Relaxed structures from a DFT study of Mg at the (20-21)[1-210] symmetric tilt grain boundary in hcp Ru

They can include metastable forms and reference structures, such as a clean host or a free molecule. Learned potentials proposed many of the starting structures, and made any amorphous part.

A slab (MgRu131), relaxed in r2SCAN with the first 18 atoms held:
132
Lattice="8.1123 0 0 -4.0562 8.8405 0 0 0 36.81" pbc="T T F"
Ru -2.703 6.355 17.641
Ru 0.001 6.355 17.641
Ru 2.705 6.355 17.641
Ru -1.351 4.115 17.792
Ru 1.353 4.115 17.792
Ru 4.057 4.115 17.792
Ru 1.353 1.653 18.969
Ru 4.057 1.653 18.969
Ru 6.761 1.653 18.969
Ru -1.351 8.226 18.97
Ru 1.353 8.226 18.97
Ru 4.057 8.226 18.97
Ru -1.351 4.113 20.148
Ru 1.353 4.113 20.148
Ru 4.057 4.113 20.148
Ru -2.703 6.352 20.296
Ru 0.001 6.352 20.296
Ru 2.705 6.352 20.296
Ru 0.001 0.595 6.502
Ru 2.705 0.595 6.503
Ru 5.409 0.595 6.503
Ru -2.706 7.222 6.694
Ru -0.001 7.222 6.694
Ru 2.703 7.222 6.694
Ru 0.002 4.713 7.569
Ru 2.707 4.713 7.569
Ru 5.411 4.713 7.569
Ru 1.356 2.492 7.722
Ru 4.06 2.492 7.722
Ru 6.764 2.492 7.722
Ru -2.704 8.824 8.64
Ru 0 8.824 8.64
Ru 2.704 8.824 8.64
Ru -1.353 6.583 8.838
Ru 1.351 6.583 8.838
Ru 4.055 6.583 8.838
Ru -1.351 4.134 9.764
Ru 1.353 4.134 9.764
Ru 4.057 4.134 9.764
Ru 0 1.864 9.946
Ru 2.704 1.864 9.947
Ru 5.408 1.864 9.947
Ru -1.351 8.226 10.925
Ru 1.353 8.226 10.924
Ru 4.057 8.226 10.924
Ru -2.704 5.96 11.106
Ru 0 5.96 11.106
Ru 2.704 5.96 11.106
Ru 0.002 3.488 12.049
Ru 2.706 3.488 12.049
Ru 5.41 3.488 12.049
Ru 1.351 1.234 12.228
Ru 4.055 1.234 12.228
Ru 6.759 1.234 12.228
Ru -2.703 7.612 13.176
Ru 0.001 7.612 13.177
Ru 2.705 7.612 13.176
Ru -1.354 5.351 13.357
Ru 1.35 5.351 13.357
Ru 4.054 5.351 13.356
Ru 1.353 2.866 14.298
Ru 4.057 2.866 14.298
Ru 6.761 2.866 14.298
Ru 0 0.616 14.487
Ru 2.704 0.616 14.487
Ru 5.408 0.616 14.487
Ru -1.352 6.997 15.449
Ru 1.352 6.997 15.449
Ru 4.056 6.997 15.449
Ru 0.001 4.714 15.583
Ru 2.705 4.714 15.584
Ru 5.409 4.714 15.584
Ru 0 2.251 16.598
Ru 2.705 2.251 16.598
Ru 5.408 2.251 16.598
Ru 1.351 0.007 16.763
Ru 4.055 0.007 16.763
Ru 6.759 0.007 16.762
Ru 1.351 0.005 21.171
Ru 4.055 0.005 21.17
Ru 6.759 0.005 21.171
Ru 2.704 2.25 21.344
Ru 5.408 2.25 21.344
Ru 0 2.25 21.343
Ru 0.001 4.718 22.356
Ru 2.704 4.72 22.36
Ru 5.409 4.72 22.36
Ru -1.352 6.997 22.49
Ru 1.353 6.997 22.49
Ru 4.057 6.996 22.49
Ru -0.001 0.611 23.449
Ru 2.705 0.612 23.453
Ru 5.406 0.612 23.453
Ru 1.357 2.864 23.624
Ru 4.057 2.864 23.628
Ru 6.758 2.864 23.624
Ru 4.054 5.343 24.592
Ru -1.354 5.354 24.584
Ru 1.351 5.354 24.583
Ru -2.704 7.605 24.767
Ru 0.001 7.603 24.771
Ru 2.706 7.604 24.767
Ru 1.35 1.23 25.692
Ru 4.055 1.232 25.701
Ru 6.76 1.23 25.691
Ru 0 3.5 25.876
Ru 2.693 3.505 25.897
Ru 5.42 3.505 25.897
Ru -2.696 5.972 26.875
Ru -0.001 5.966 26.884
Ru 2.695 5.972 26.875
Ru -1.353 8.248 27.034
Ru 1.353 8.246 27.035
Ru 4.056 8.245 27.039
Ru -0.001 1.855 27.939
Ru 2.698 1.848 27.966
Ru 5.412 1.847 27.966
Ru 1.332 4.084 28.149
Ru -1.333 4.083 28.151
Ru 4.057 4.07 28.159
Ru -1.359 6.612 29.082
Ru 1.358 6.613 29.084
Ru 4.056 6.618 29.083
Ru -2.7 8.835 29.238
Ru 0.002 8.813 29.233
Ru 2.702 8.834 29.236
Ru 4.053 2.449 30.118
Ru 1.264 2.496 30.121
Ru 6.842 2.493 30.121
Ru 2.767 4.669 30.282
Ru 5.344 4.668 30.285
Mg -0.001 4.904 30.787

A slab (MgRu131), relaxed in r2SCAN with the first 18 atoms held:
132
Lattice="8.1123 0 0 -4.0562 8.8405 0 0 0 36.81" pbc="T T F"
Ru -2.703 6.355 17.641
Ru 0.001 6.355 17.641
Ru 2.705 6.355 17.641
Ru -1.351 4.115 17.792
Ru 1.353 4.115 17.792
Ru 4.057 4.115 17.792
Ru 1.353 1.653 18.969
Ru 4.057 1.653 18.969
Ru 6.761 1.653 18.969
Ru -1.351 8.226 18.97
Ru 1.353 8.226 18.97
Ru 4.057 8.226 18.97
Ru -1.351 4.113 20.148
Ru 1.353 4.113 20.148
Ru 4.057 4.113 20.148
Ru -2.703 6.352 20.296
Ru 0.001 6.352 20.296
Ru 2.705 6.352 20.296
Mg -0.002 7.029 6.2
Ru 0.001 0.611 6.498
Ru 2.676 0.611 6.529
Ru 5.438 0.609 6.529
Ru -2.761 7.221 6.705
Ru 2.76 7.221 6.704
Ru 0.003 4.655 7.589
Ru 2.691 4.731 7.569
Ru 5.426 4.729 7.568
Ru 1.361 2.476 7.713
Ru 4.058 2.482 7.722
Ru 6.756 2.476 7.712
Ru 0.001 8.835 8.608
Ru -2.697 8.823 8.654
Ru 2.698 8.823 8.655
Ru -1.347 6.589 8.85
Ru 1.346 6.59 8.851
Ru 4.055 6.572 8.859
Ru -1.356 4.118 9.761
Ru 1.359 4.118 9.762
Ru 4.057 4.12 9.769
Ru 2.711 1.861 9.944
Ru 5.403 1.861 9.944
Ru 0.001 1.855 9.954
Ru -1.347 8.229 10.929
Ru 1.349 8.228 10.93
Ru 4.058 8.225 10.934
Ru -2.692 5.968 11.092
Ru 0 5.96 11.097
Ru 2.694 5.968 11.092
Ru 2.706 3.495 12.046
Ru 5.41 3.494 12.046
Ru 0.002 3.489 12.056
Ru 1.353 1.237 12.227
Ru 4.055 1.233 12.232
Ru 6.757 1.237 12.227
Ru -2.702 7.611 13.171
Ru 0.002 7.61 13.18
Ru 2.704 7.612 13.172
Ru -1.356 5.35 13.36
Ru 1.352 5.35 13.36
Ru 4.054 5.352 13.355
Ru 1.353 2.865 14.3
Ru 4.057 2.867 14.3
Ru 6.761 2.866 14.3
Ru 0 0.614 14.488
Ru 2.705 0.615 14.487
Ru 5.408 0.616 14.488
Ru 4.056 6.995 15.449
Ru -1.352 6.998 15.45
Ru 1.352 6.998 15.45
Ru 0.001 4.715 15.583
Ru 2.703 4.715 15.581
Ru 5.411 4.715 15.582
Ru 0 2.249 16.598
Ru 2.705 2.252 16.599
Ru 5.408 2.251 16.599
Ru 1.351 0.008 16.762
Ru 4.055 0.007 16.763
Ru 6.76 0.007 16.762
Ru 1.351 0.005 21.171
Ru 4.055 0.004 21.171
Ru 6.759 0.005 21.171
Ru 0 2.25 21.342
Ru 2.704 2.249 21.343
Ru 5.408 2.249 21.343
Ru 0.001 4.718 22.355
Ru 2.705 4.718 22.355
Ru 5.409 4.718 22.355
Ru -1.352 6.997 22.492
Ru 1.352 6.997 22.492
Ru 4.056 6.997 22.492
Ru -0.001 0.612 23.451
Ru 2.703 0.612 23.451
Ru 5.408 0.612 23.451
Ru 1.353 2.864 23.625
Ru 4.057 2.864 23.625
Ru 6.761 2.864 23.625
Ru -1.353 5.35 24.586
Ru 1.351 5.35 24.586
Ru 4.055 5.35 24.586
Ru -2.703 7.605 24.767
Ru 0.001 7.605 24.767
Ru 2.705 7.605 24.767
Ru 1.351 1.23 25.695
Ru 4.056 1.23 25.695
Ru 6.76 1.23 25.695
Ru 0 3.495 25.88
Ru 2.704 3.495 25.88
Ru 5.408 3.495 25.88
Ru -2.704 5.972 26.866
Ru 0 5.972 26.866
Ru 2.704 5.972 26.866
Ru -1.352 8.244 27.045
Ru 1.353 8.244 27.045
Ru 4.057 8.244 27.045
Ru -0.001 1.856 27.967
Ru 2.703 1.856 27.967
Ru 5.407 1.856 27.967
Ru -1.352 4.096 28.168
Ru 1.352 4.096 28.168
Ru 4.056 4.095 28.168
Ru -1.348 6.603 29.09
Ru 1.356 6.603 29.09
Ru 4.06 6.603 29.09
Ru -2.702 8.825 29.237
Ru 0.002 8.825 29.237
Ru 2.706 8.825 29.237
Ru 1.35 2.49 30.112
Ru 4.054 2.49 30.112
Ru 6.758 2.49 30.112
Ru 0 4.704 30.304
Ru 2.704 4.704 30.304
Ru 5.408 4.704 30.304

A slab (MgRu132), relaxed in r2SCAN with the first 18 atoms held:
133
Lattice="8.1123 0 0 -4.0562 8.8405 0 0 0 36.81" pbc="T T F"
Ru -2.703 6.355 17.641
Ru 0.001 6.355 17.641
Ru 2.705 6.355 17.641
Ru -1.351 4.115 17.792
Ru 1.353 4.115 17.792
Ru 4.057 4.115 17.792
Ru 1.353 1.653 18.969
Ru 4.057 1.653 18.969
Ru 6.761 1.653 18.969
Ru -1.351 8.226 18.97
Ru 1.353 8.226 18.97
Ru 4.057 8.226 18.97
Ru -1.351 4.113 20.148
Ru 1.353 4.113 20.148
Ru 4.057 4.113 20.148
Ru -2.703 6.352 20.296
Ru 0.001 6.352 20.296
Ru 2.705 6.352 20.296
Mg -0.002 3.09 5.44
Ru 0 0.557 6.475
Ru 2.697 0.599 6.483
Ru 5.414 0.601 6.485
Ru -2.695 7.222 6.687
Ru -0.001 7.236 6.689
Ru 2.692 7.223 6.688
Ru 0.002 4.737 7.571
Ru 2.707 4.712 7.564
Ru 5.41 4.711 7.564
Ru 1.377 2.477 7.736
Ru 4.059 2.482 7.719
Ru 6.741 2.477 7.735
Ru -2.702 8.818 8.64
Ru 0.001 8.813 8.644
Ru 2.702 8.818 8.641
Ru -1.355 6.582 8.84
Ru 1.353 6.582 8.841
Ru 4.055 6.58 8.83
Ru -1.356 4.139 9.771
Ru 1.357 4.139 9.77
Ru 4.057 4.138 9.76
Ru 0.001 1.865 9.946
Ru 2.702 1.863 9.942
Ru 5.411 1.863 9.942
Ru -1.354 8.228 10.925
Ru 1.355 8.229 10.925
Ru 4.057 8.227 10.92
Ru -2.705 5.96 11.106
Ru 0 5.961 11.106
Ru 2.706 5.96 11.106
Ru 0.002 3.489 12.048
Ru 2.704 3.487 12.049
Ru 5.411 3.487 12.049
Ru 1.351 1.234 12.231
Ru 4.055 1.235 12.23
Ru 6.76 1.234 12.231
Ru -2.703 7.613 13.177
Ru 0.001 7.615 13.175
Ru 2.705 7.613 13.176
Ru 4.054 5.35 13.356
Ru -1.354 5.352 13.357
Ru 1.35 5.353 13.356
Ru 1.354 2.866 14.299
Ru 4.057 2.865 14.297
Ru 6.761 2.866 14.299
Ru 0 0.616 14.489
Ru 2.704 0.617 14.487
Ru 5.409 0.616 14.487
Ru -1.353 6.997 15.45
Ru 1.353 6.997 15.449
Ru 4.056 6.997 15.45
Ru 0.001 4.714 15.584
Ru 2.705 4.715 15.583
Ru 5.409 4.715 15.583
Ru 0.001 2.251 16.6
Ru 2.704 2.251 16.599
Ru 5.409 2.251 16.599
Ru 1.351 0.007 16.762
Ru 4.055 0.007 16.762
Ru 6.759 0.007 16.762
Ru 1.351 0.005 21.171
Ru 4.055 0.005 21.171
Ru 6.759 0.005 21.171
Ru 0 2.249 21.343
Ru 2.704 2.249 21.343
Ru 5.408 2.249 21.343
Ru 0.001 4.718 22.356
Ru 2.705 4.718 22.356
Ru 5.409 4.718 22.356
Ru -1.352 6.998 22.491
Ru 1.352 6.998 22.491
Ru 4.056 6.998 22.492
Ru 0 0.612 23.451
Ru 2.704 0.612 23.451
Ru 5.408 0.612 23.451
Ru 1.353 2.864 23.625
Ru 4.057 2.864 23.625
Ru 6.761 2.864 23.625
Ru -1.353 5.35 24.586
Ru 1.351 5.35 24.586
Ru 4.055 5.351 24.586
Ru -2.703 7.605 24.767
Ru 0.001 7.605 24.767
Ru 2.706 7.605 24.767
Ru 1.351 1.231 25.695
Ru 4.056 1.231 25.695
Ru 6.76 1.231 25.695
Ru 0 3.495 25.88
Ru 2.704 3.495 25.88
Ru 5.409 3.495 25.88
Ru -2.704 5.972 26.866
Ru 0 5.972 26.866
Ru 2.704 5.972 26.866
Ru -1.351 8.244 27.045
Ru 1.353 8.244 27.045
Ru 4.057 8.244 27.045
Ru -0.001 1.856 27.967
Ru 2.703 1.856 27.967
Ru 5.407 1.856 27.967
Ru -1.352 4.096 28.168
Ru 1.352 4.096 28.168
Ru 4.056 4.096 28.168
Ru -1.348 6.604 29.09
Ru 1.356 6.604 29.09
Ru 4.06 6.604 29.09
Ru -2.702 8.825 29.238
Ru 0.002 8.825 29.238
Ru 2.707 8.825 29.238
Ru 1.35 2.49 30.112
Ru 4.054 2.49 30.112
Ru 6.759 2.49 30.112
Ru 0 4.704 30.304
Ru 2.705 4.704 30.304
Ru 5.409 4.704 30.304

A slab (MgRu132), relaxed in r2SCAN with the first 18 atoms held:
133
Lattice="8.1123 0 0 -4.0562 8.8405 0 0 0 36.81" pbc="T T F"
Ru -2.703 6.355 17.641
Ru 0.001 6.355 17.641
Ru 2.705 6.355 17.641
Ru -1.351 4.115 17.792
Ru 1.353 4.115 17.792
Ru 4.057 4.115 17.792
Ru 1.353 1.653 18.969
Ru 4.057 1.653 18.969
Ru 6.761 1.653 18.969
Ru -1.351 8.226 18.97
Ru 1.353 8.226 18.97
Ru 4.057 8.226 18.97
Ru -1.351 4.113 20.148
Ru 1.353 4.113 20.148
Ru 4.057 4.113 20.148
Ru -2.703 6.352 20.296
Ru 0.001 6.352 20.296
Ru 2.705 6.352 20.296
Ru 0.001 0.597 6.503
Ru 2.705 0.597 6.503
Ru 5.409 0.597 6.503
Ru -2.706 7.224 6.694
Ru -0.001 7.224 6.694
Ru 2.703 7.224 6.694
Ru 0.002 4.715 7.568
Ru 2.706 4.715 7.568
Ru 5.41 4.715 7.568
Ru 1.356 2.494 7.722
Ru 4.06 2.494 7.722
Ru 6.764 2.494 7.722
Ru -2.704 8.826 8.64
Ru 0 8.826 8.64
Ru 2.704 8.826 8.64
Ru -1.353 6.585 8.838
Ru 1.351 6.585 8.838
Ru 4.055 6.585 8.838
Ru -1.351 4.136 9.764
Ru 1.353 4.136 9.764
Ru 4.057 4.136 9.764
Ru 0 1.866 9.947
Ru 2.704 1.866 9.947
Ru 5.409 1.866 9.947
Ru -1.351 8.227 10.925
Ru 1.353 8.227 10.925
Ru 4.057 8.227 10.925
Ru -2.704 5.962 11.106
Ru 0 5.962 11.106
Ru 2.704 5.962 11.106
Ru 0.002 3.49 12.049
Ru 2.706 3.49 12.049
Ru 5.41 3.49 12.049
Ru 1.351 1.235 12.228
Ru 4.055 1.235 12.228
Ru 6.759 1.235 12.228
Ru -2.703 7.614 13.177
Ru 0.001 7.614 13.177
Ru 2.705 7.614 13.177
Ru -1.354 5.352 13.357
Ru 1.35 5.352 13.357
Ru 4.054 5.352 13.357
Ru 1.353 2.867 14.298
Ru 4.057 2.867 14.298
Ru 6.761 2.867 14.298
Ru 0 0.617 14.487
Ru 2.704 0.617 14.487
Ru 5.408 0.617 14.487
Ru -1.352 6.998 15.449
Ru 1.352 6.998 15.449
Ru 4.056 6.998 15.449
Ru 0.001 4.715 15.584
Ru 2.705 4.715 15.584
Ru 5.409 4.715 15.584
Ru 0 2.251 16.598
Ru 2.705 2.251 16.598
Ru 5.409 2.251 16.598
Ru 1.351 0.008 16.762
Ru 4.055 0.007 16.763
Ru 6.759 0.008 16.762
Ru 1.351 0.005 21.172
Ru 4.055 0.005 21.171
Ru 6.76 0.005 21.171
Ru 0 2.249 21.341
Ru 2.704 2.249 21.342
Ru 5.409 2.249 21.342
Ru 0.001 4.718 22.355
Ru 2.704 4.719 22.356
Ru 5.41 4.718 22.357
Ru -1.353 6.997 22.491
Ru 1.353 6.997 22.491
Ru 4.056 6.996 22.493
Ru -0.001 0.61 23.452
Ru 2.704 0.613 23.452
Ru 5.407 0.613 23.452
Ru 1.353 2.864 23.625
Ru 4.057 2.865 23.627
Ru 6.762 2.864 23.626
Ru -1.353 5.349 24.583
Ru 1.351 5.349 24.584
Ru 4.055 5.35 24.584
Ru -2.702 7.603 24.767
Ru 0.001 7.604 24.769
Ru 2.705 7.603 24.768
Ru 1.35 1.229 25.696
Ru 4.056 1.23 25.695
Ru 6.761 1.229 25.696
Ru 0 3.495 25.885
Ru 2.702 3.497 25.88
Ru 5.411 3.497 25.88
Ru -2.701 5.97 26.871
Ru 0.001 5.971 26.867
Ru 2.702 5.969 26.871
Ru -1.356 8.248 27.039
Ru 1.357 8.247 27.039
Ru 4.056 8.246 27.049
Ru -0.001 1.851 27.977
Ru 2.701 1.854 27.966
Ru 5.41 1.853 27.965
Ru -1.354 4.088 28.167
Ru 1.354 4.088 28.169
Ru 4.056 4.083 28.164
Ru -1.373 6.587 29.076
Ru 1.377 6.588 29.077
Ru 4.059 6.593 29.093
Ru 4.059 0.008 29.237
Ru -2.702 8.822 29.243
Ru 2.707 8.822 29.244
Ru 1.362 2.49 30.121
Ru 4.055 2.503 30.119
Ru 6.749 2.49 30.12
Ru 0.001 4.664 30.333
Ru 2.698 4.708 30.324
Ru 5.415 4.708 30.323
Mg -0.002 7.202 31.367
